When Ni3Sn4 (C2/m) is measured, the formation enthalpy is -168 kJ/mol (298 K).
Q: What does PBEsol give for Ni3Sn4 (space group C2/m) (remark: doubtful: it includes the strain energy of another functional's geometry)?
A: The ΔHf is -0.3 eV per atom.